1. Ge2SiC3 (space group No. 8), In on the Ge site (3-fold site), 1 out of 12: LDA (remark: doubtful: it includes the strain energy of another functional's geometry) substitution energy 1.22 eV
2. MoSeTe (space group No. 187), Sb on the Te site, 1 out of 8: optB88-vdW (remark: doubtful: it includes the strain energy of another functional's geometry) substitution energy 1.15 eV
3. VMo3N4 (space group No. 164), Mn on the vanadium site, 1 out of 4: PET-OMat-S (machine-learned potential) substitution energy 1.64 eV
4. Hf2TiN3 (space group C2/m), C substituting for N (site 2 of 2), 1 in 15: GGA-PBEsol substitution energy 1.65 eV